Simulation summary

Co3Ni3Cu in R-3m by r2SCAN -> ρ_calc 9.22 g/cm³, energy relative to competing phases 18 meV atom⁻¹, cohesive energy E_c 4.58 eV atom⁻¹, DOS at the Fermi level 0.68 per eV per atom
IrMoO5 in I4/mmm by r2SCAN+rVV10 -> ρ_calc 6.44 g/cm³, energy relative to competing phases 269 meV atom⁻¹, cohesive energy E_c 5.33 eV atom⁻¹, DOS at the Fermi level 0.12 per eV per atom
Ag2Cu3O6 in P-1 by r2SCAN -> E_form -0.46 eV atom⁻¹
HfVOsAl in F-43m by r2SCAN -> highest magnetic moment on any atom 2.08 Bohr magnetons, volume magnetization μ_0M 0.40 T, magnitude of the spin polarization at the Fermi level 50 %, FM stabilisation energy against the most favourable competing order 61 meV per magnetic atom
NbMoMn4AlSn in P4/mmm, (112) face by r2SCAN+rVV10 -> work function Φ 4.48 eV
nickel(II) pyrophosphate (Ni2P2O7) in C2/m by r2SCAN+U -> E_form -2.09 eV atom⁻¹
Ga2CrO5 in C2/m by r2SCAN+U -> E_form -2.09 eV atom⁻¹
RbBC7 in P-6m2 by HSE06 -> bulk modulus K at the HSE06 level 103 GPa, modulus of rigidity from HSE06 63 GPa, HSE06 Young's modulus 158 GPa
Sr2TeO5 in C2/c by r2SCAN -> ρ_calc 5.59 g/cm³, energy relative to competing phases 20 meV atom⁻¹, cohesive energy E_c 4.82 eV atom⁻¹
Co7Ge2 in C2/m by r2SCAN -> calculated band gap 0.00 eV
BaSr2Ti2VN6 in P2_1/m by PBEsol -> E_form -1.34 eV atom⁻¹
Cs35Au36 in Pmm2, (001) face by r2SCAN -> surface energy per unit area 0.11 J/m2
Mn5TeCl9 in P-3m1 by r2SCAN+rVV10 -> volume 23.1 A^3/atom
RhVO4 in Pnc2 by SCAN -> volume 10.0 A^3/atom
AgPtSe2 in P21/m by r2SCAN+rVV10 -> magnetic moment per atom 0.00 μB/atom
Mo2CrSi2 in P4/mbm by PBEsol -> ρ_calc 7.34 g/cm³, energy relative to competing phases 199 meV atom⁻¹, DOS at the Fermi level 0.80 per eV per atom
In2MoO6 in P2/c by r2SCAN -> calculated smallest direct gap 2.65 eV
SrHfSnS5 in P2_12_12_1 by r2SCAN -> E_form -1.44 eV atom⁻¹
Ag2FeGaTe4 in P-4m2 by r2SCAN+rVV10 -> E_form -0.14 eV atom⁻¹
Zr2MoO6 in P-1 by r2SCAN+U -> calculated band gap 1.49 eV
TaNb2N5 in Cmcm, (110) face, against: water by band alignment in G0W0 (on r2SCAN's bands) -> E_CBM − E(H⁺/H₂) at pH 7 (G0W0, vacuum energy scale) -0.80 eV, OER overpotential χ(O₂) supplied by the G₀W₀ valence band edge at pH 7 1.15 eV, lower of the HER and OER driving forces at pH 7 (G0W0) -0.80 eV
half-Heusler MgCuSb in F-43m, (100) face by r2SCAN -> work function Φ 4.00 eV
PrCd3 in Fm-3m, (110) face by PBEsol -> work function Φ 3.92 eV
ZrZnBi2 in Cmc2_1 by r2SCAN+rVV10 -> E_form -0.26 eV atom⁻¹
YBiO in P4/nmm by r2SCAN+rVV10 -> ρ_calc 8.15 g/cm³, energy relative to competing phases 108 meV atom⁻¹, cohesive energy E_c 5.63 eV atom⁻¹, DOS at the Fermi level 0.16 per eV per atom
YPtCrO5 in P2_12_12_1 by r2SCAN+U -> E_form -2.25 eV atom⁻¹
Cu2ZnAs2 in P4_2/nmc by r2SCAN+rVV10 -> E_form 0.02 eV atom⁻¹
CoRuO4 in I41md by r2SCAN+U -> highest magnetic moment on any atom 0.41 Bohr magnetons, volume magnetization μ_0M 0.18 T, magnitude of the spin polarization at the Fermi level 30 %, FM stabilisation energy against the most favourable competing order 21 meV per magnetic atom
SrV3In5 in P4/nmm by r2SCAN -> volume 25.0 A^3/atom
YMo5 in F-43m by r2SCAN -> magnetic moment per atom 0.00 μB/atom
SrZr2O5 in P-3 by r2SCAN -> E_form -3.44 eV atom⁻¹
Ba2CoN in I4/mcm by PBEsol -> ρ_calc 5.43 g/cm³, energy relative to competing phases -41 meV atom⁻¹, DOS at the Fermi level 1.01 per eV per atom